Calculated properties

FeCoIr$_3$ [R3m]
functional: r2SCAN
average Fe Bader charge: 0.59 e
average Co Bader charge: 0.43 e
average Ir Bader charge: -0.34 e

Nb$_4$SiC$_2$ [Cmcm]
functional: r2SCAN
ε$_2$^inter(3 eV): 14
ε$_2$^inter(5 eV): 12

SrPt5Ga2 [Immm]
functional: r2SCAN
atomic volume: 17.8 Å³ per atom

silver bismuth diselenide (AgBiSe$_2$) [R$\bar{3}$m]
functional: r²SCAN+rVV10
average Ag Bader charge: 0.30 e
average Bi Bader charge: 1.21 e
average Se Bader charge: -0.75 e

Li3Ce3HfS8 [R-3m]
functional: r2SCAN
net magnetic moment μ: 0.00 μB/atom

Zn$_5$Al [P4/mmm]
functional: r2SCAN
unscreened plasma energy of the conduction electrons: 10.34 eV
minimum unscreened plasma energy over polarizations: 9.55 eV
lowest plasmon excitation energy: 12.92 eV
quasi-static Q$_{LSPR}$ (−ε$_1$/ε$_2$) at 633 nm: 4.2
α$_s$ (opaque sample): 10 %
VLT (10 nm film): 20 %

La2MgCoTe [P4/mmm]
functional: r²SCAN+rVV10
5s orbital population per Te atom (occupied states): 1.7
DOS-weighted average of E − E$_F$ over occupied Te 5s states: -12.01 eV
5p orbital population per Te atom (occupied states): 4.6
DOS-weighted average of E − E$_F$ over occupied Te 5p states: -3.77 eV

C16H12Cl2HgN4O2 [P-1]
functional: r²SCAN+rVV10
shear modulus μ: 5.3 GPa
E-modulus: 14.0 GPa
Poisson's ratio (μ): 0.33
density: 2.36 g/cm³
bulk modulus: 12.2 GPa
A$_U$: 7.1

Cs3BSe3O12 [P21/c]
functional: r²SCAN shifted to the HSE06 gap
refractive index n at 25° from [100] (λ = 589 nm): 1.63
b-axis refractive index at 589 nm: 1.64
principal index of refraction at λ = 589 nm with vibration direction 13° from c: 1.65

KLi2AsS4 [I-42m]
functional: r2SCAN
average K Bader charge: 0.82 e
average Li Bader charge: 0.90 e
average As Bader charge: 1.23 e
average S Bader charge: -0.96 e

Ba$_3$Ag$_4$Ge$_4$ [Immm]
functional: r2SCAN
elastic stiffness constant C$_{44}$: 23.9 GPa
elastic stiffness constant C$_{55}$: 27.9 GPa
elastic stiffness constant C$_{66}$: 23.0 GPa

Sr$_2$Zn$_6$Sn$_3$ [P$\bar{6}$2m]
functional: r2SCAN
bulk modulus K: 51 GPa